Computed values

Task: estimate the HSE06 result for BiSb7F40 in P-1, #2.
Answer: calculated band gap 4.5 eV

Task: estimate the DD-r²SCANH with spin-orbit coupling result for RbAg3S2 in C2/m, #12.
Answer: calculated band gap 1.4 eV